Computed values

With r2SCAN, we obtain for Chevrel-phase Mo$_{6}$PuSe$_{8}$ in R$\bar{3}$, no. 148 a mass per unit volume of 7.71 g/cm^3.